DFT results

According to HSE06@PBE, the BeTe (110) surface [F-43m] (13.9 Å slab) has an ionization potential (IP) of 5.57 eV.